Simulation summary

transition-state theory on rev-vdW-DF2//r²SCAN+rVV10 predicts that bis(ethylcyclopentadienyl)ruthenium adsorbed on a full inhibitor layer of butyltrihydroxysilane (bound by Si(nBu)(OH)3 → SiC4H11O3* + H*; 2.8 per nm²), less one molecule per cell, on model SiOCH: methylated a-SiO2, 2.8 Si-CH3 nm⁻², 1.4 OH nm⁻² (supercell area of 1.45 nm²) (remark: not checked against measurements; one patch of a glass that a learned potential made; the slab may have a lower form; with estimated vibrations) has an Arrhenius activation energy E_a,des for desorption of the intact molecule, T = 250 °C of 0.70 eV, a base-10 logarithm of the rate constant for desorption of the intact molecule in s⁻¹ at 150 °C of 9.9, a base-10 logarithm of the rate constant for desorption of the intact molecule in s⁻¹ at 250 °C of 11.5 and a base-10 logarithm of the rate constant for desorption of the intact molecule in s⁻¹ at 350 °C of 12.6. transition-state theory on rev-vdW-DF2//r²SCAN+rVV10 gives Si3H8 adsorbed on amorphous Al2O3 with 7.2 OH per nm² (1.11 nm² cell) (remark: not checked against measurements; includes a surface proton's move; one patch of a glass that a learned potential made; the slab has a lower form) an Arrhenius activation energy E_a,des for desorption of the intact molecule, T = 250 °C of 0.61 eV, a base-10 logarithm of the rate constant for desorption of the intact molecule in s⁻¹ at 150 °C of 10.0, a base-10 logarithm of the rate constant for desorption of the intact molecule in s⁻¹ at 250 °C of 11.4, a base-10 logarithm of the rate constant for desorption of the intact molecule in s⁻¹ at 350 °C of 12.3 and a base-10 logarithm of the rate constant for desorption of the intact molecule in s⁻¹ at 450 °C of 13.0. transition-state theory on optB88-vdW//r²SCAN+rVV10 gives MoO2Cl2 adsorbed on a full inhibitor layer of acetic acid (bound by AcOH + NH2* → C2H3O2* + NH3; 4.3 per nm²) on a-Si3N4 with an areal density of 4.3 per nm² for NH2 and 4.3 per nm² for NH (supercell area of 1.16 nm²) (remark: not checked against measurements; one patch of a glass that a learned potential made; the slab has a lower form; with estimated vibrations) an Arrhenius activation energy E_a,des for desorption of the intact molecule, T = 400 °C of 1.03 eV, a base-10 logarithm of the rate constant for desorption of the intact molecule in s⁻¹ at 250 °C of 7.2, a base-10 logarithm of the rate constant for desorption of the intact molecule in s⁻¹ at 400 °C of 9.5 and a base-10 logarithm of the rate constant for desorption of the intact molecule in s⁻¹ at 550 °C of 10.9. transition-state theory on r²SCAN+rVV10 predicts that MoOF4 adsorbed on a full inhibitor layer of butanethiol (bound by BuSH → C4H9* + S* + ½ H2; 2.7 per nm²), less one molecule per cell, on clean (110) facet of W (supercell area of 1.48 nm²) (remark: not checked against measurements; with estimated vibrations) has an Arrhenius activation energy E_a,des for desorption of the intact molecule, T = 400 °C of 4.01 eV, a log10 of the prefactor of molecular desorption in s⁻¹ at 400 °C of 18.5, a base-10 logarithm of the rate constant for desorption of the intact molecule in s⁻¹ at 250 °C of -20.1, a base-10 logarithm of the rate constant for desorption of the intact molecule in s⁻¹ at 400 °C of -11.5 and a base-10 logarithm of the rate constant for desorption of the intact molecule in s⁻¹ at 550 °C of -6.0. transition-state theory on r²SCAN+rVV10 gives H2O adsorbed on a full inhibitor layer of butylamine (bound by BuNH2 + OH* → C4H10N* + H2O; 4.2 per nm²) on amorphous HfO2 surface bearing 6.7 OH groups per nm² (supercell area of 1.19 nm²) (remark: this method missed its lab check on layers' densities and losses; one patch of a glass that a learned potential made) an Arrhenius activation energy E_a,des for desorption of the intact molecule, T = 250 °C of 0.81 eV, a log10 of the prefactor of molecular desorption in s⁻¹ at 250 °C of 17.0, a base-10 logarithm of the rate constant for desorption of the intact molecule in s⁻¹ at 150 °C of 7.3, a base-10 logarithm of the rate constant for desorption of the intact molecule in s⁻¹ at 250 °C of 9.1, a base-10 logarithm of the rate constant for desorption of the intact molecule in s⁻¹ at 350 °C of 10.4 and a base-10 logarithm of the rate constant for desorption of the intact molecule in s⁻¹ at 450 °C of 11.3. transition-state theory on optB88-vdW//r²SCAN+rVV10 gives (3-aminopropyl)triethoxysilane adsorbed on bare TiN(100) (1.16 nm² cell) (remark: not checked against measurements; crowded by its periodic images) an Arrhenius activation energy E_a,des for desorption of the intact molecule, T = 250 °C of 2.73 eV, a base-10 logarithm of the rate constant for desorption of the intact molecule in s⁻¹ at 150 °C of -9.7, a base-10 logarithm of the rate constant for desorption of the intact molecule in s⁻¹ at 250 °C of -3.5, a base-10 logarithm of the rate constant for desorption of the intact molecule in s⁻¹ at 350 °C of 0.7 and a base-10 logarithm of the rate constant for desorption of the intact molecule in s⁻¹ at 450 °C of 3.7. transition-state theory on optB88-vdW//r²SCAN+rVV10 predicts that TiBr4 adsorbed on clean (0001) facet of Ru (supercell area of 1.01 nm²) (remark: not checked against measurements; the adsorbed molecule has a nearly broken bond) has an Arrhenius activation energy E_a,des for desorption of the intact molecule, T = 250 °C of 3.54 eV, a base-10 logarithm of the rate constant for desorption of the intact molecule in s⁻¹ at 150 °C of -24.9, a base-10 logarithm of the rate constant for desorption of the intact molecule in s⁻¹ at 250 °C of -16.9, a base-10 logarithm of the rate constant for desorption of the intact molecule in s⁻¹ at 350 °C of -11.4 and a base-10 logarithm of the rate constant for desorption of the intact molecule in s⁻¹ at 450 °C of -7.5. transition-state theory on r²SCAN+rVV10 gives dichlorobis(cyclopentadienyl)hafnium adsorbed on a full inhibitor layer of aniline (bound by aniline → C6H6N* + ½ H2; 5.4 per nm²), less one molecule per cell, on clean (111) facet of Cu (supercell area of 1.48 nm²) (remark: not checked against measurements; with estimated vibrations) an Arrhenius activation energy E_a,des for desorption of the intact molecule, T = 250 °C of 0.54 eV, a log10 of the prefactor of molecular desorption in s⁻¹ at 250 °C of 17.6, a base-10 logarithm of the rate constant for desorption of the intact molecule in s⁻¹ at 150 °C of 11.2 and a base-10 logarithm of the rate constant for desorption of the intact molecule in s⁻¹ at 250 °C of 12.4. transition-state theory on r²SCAN+rVV10 predicts that bis(ethylcyclopentadienyl)ruthenium adsorbed on a full inhibitor layer of trimethoxy(propyl)silane (bound by Si(nPr)(OMe)3 → SiC5H13O2* + CH2O* + ½ H2; 2.0 per nm²), less one molecule per cell, on clean (110) facet of Mo (supercell area of 1.54 nm²) (remark: not checked against measurements; with estimated vibrations) has an Arrhenius activation energy E_a,des for desorption of the intact molecule, T = 250 °C of 2.04 eV, a log10 of the prefactor of molecular desorption in s⁻¹ at 250 °C of 18.4, a base-10 logarithm of the rate constant for desorption of the intact molecule in s⁻¹ at 150 °C of -5.9, a base-10 logarithm of the rate constant for desorption of the intact molecule in s⁻¹ at 250 °C of -1.2 and a base-10 logarithm of the rate constant for desorption of the intact molecule in s⁻¹ at 350 °C of 1.9. transition-state theory on rev-vdW-DF2//r²SCAN+rVV10 gives aniline adsorbed on clean (0001) facet of Co (supercell area of 0.84 nm²) (remark: this method missed its lab check on desorption) an Arrhenius activation energy E_a,des for desorption of the intact molecule, T = 250 °C of 1.79 eV, a base-10 logarithm of the rate constant for desorption of the intact molecule in s⁻¹ at 150 °C of -2.6, a base-10 logarithm of the rate constant for desorption of the intact molecule in s⁻¹ at 250 °C of 1.5, a base-10 logarithm of the rate constant for desorption of the intact molecule in s⁻¹ at 350 °C of 4.3 and a base-10 logarithm of the rate constant for desorption of the intact molecule in s⁻¹ at 450 °C of 6.2.